{"compound": "orthorhombic Pt2AlGe", "space_group": "Pmc2_1", "method": "rMS-RPBEl", "remark": "doubtful: the cell and its end members may not have kept one structure", "enthalpy of mixing ΔH_mix from the Pnma end members PtGe and PtAl [meV/atom]": -17.28}